{"formula": "an adlayer of Al(CH3) on Al-terminated D023-ZrAl3(110)", "case": "1.47 nm² cell", "xc": "r2SCAN+rVV10//rev-vdW-DF2", "remark": "not checked against measurements", "ΔE_f per adsorbate at 10.9 nm^-2 vs. Al(s), CH4(g), H2(g), mean [eV]": 0.53}